Computed values

compound & system & functional & result \\
\hline
homogeneous gas-phase protolytic reaction between SiHCl(CH$_{3}$)$_{2}$ and HCl producing SiHCl$_{2}$CH$_{3}$ and CH$_{4}$ & - & ωB97X-D3(BJ) & distance between the Si and C atoms of the reacting bond in the first reactant 1.86 Å; first-reactant Mayer bond order for the Si–C bond that undergoes reaction 1.13; Si partial charge in the first reactant (Hirshfeld scheme) 0.37 e; R_H–Cl (reacting bond in reactant 2) 1.28 Å; MBO of the reacting H–Cl bond in reactant 2 0.99 \\
intermediate in the aqueous cleavage of the Si-C bond of SiF3-CH2Cl (a cluster model of a low-k film, as made or after a plasma) by HF & 3 further explicit waters, etchant at 1 mol/L, associative path; at this point: adduct & B3LYP-D4/C-PCM & internuclear distance of the scissile Si–C bond to the leaving group 1.914 Å; silicon–oxygen distance in the new bond 2.035 Å; angle between the newly bound group and the leaving group at the reaction center 177 ° \\
transition state of the gas-phase ligand exchange SiH2(CH3)(N(CH3)2) + AlH3 → SiH3N(CH3)2 + AlH2(CH3) & on the S = 0 spin surface & ωB97X-D3(BJ) & distance between the Si and C atoms of the bond being broken 2.29 Å; bond order (Mayer) of the Si–C bond undergoing cleavage 0.49; distance between the Al and H atoms of the bond being broken 1.67 Å; bond order (Mayer) of the Al–H bond undergoing cleavage 0.44; length of the developing silicon–hydrogen bond 1.67 Å; Mayer bond order of the developing silicon–hydrogen bond 0.42 \\
transition state of the gas-phase ligand exchange Pt(MeCp)(CH3)3 + SiH(CH3)3 → PtH(MeCp)(CH3)2 + Si(CH3)4 & on the S = 0 spin surface & ωB97X-D3(BJ) & length of the developing silicon–carbon bond 2.39 Å; Mayer bond order of the developing silicon–carbon bond 0.43 \\
transition state for the insertion reaction SiH(CH$_{3}$)$_{3}$ + SiF$_{2}$ → CH$_{3}$SiH(CH$_{3}$)SiF$_{2}$CH$_{3}$ in the gas phase & on the S = 0 spin surface & ωB97X-D3(BJ) & distance between the Si and C atoms of the bond being broken 2.25 Å; bond order (Mayer) of the Si–C bond undergoing cleavage 0.49; Si–Si distance of the bond being formed 2.35 Å; Mayer bond order of the forming Si-Si bond 0.79; length of the developing silicon–carbon bond 2.11 Å; Mayer bond order of the developing silicon–carbon bond 0.67 \\
the second transition state in the aqueous cleavage of the Si-C bond of SiF3-C6H5 (a cluster model of a low-k film, as made or after a plasma) by HF & 3 further explicit waters, etchant at 1 mol/L, associative path; at this point: Si-C breaks and 2 H transfers & B3LYP-D4/C-PCM & internuclear distance of the scissile Si–C bond to the leaving group 1.948 Å; abs(ν$_{imag}$) 466 cm-1 \\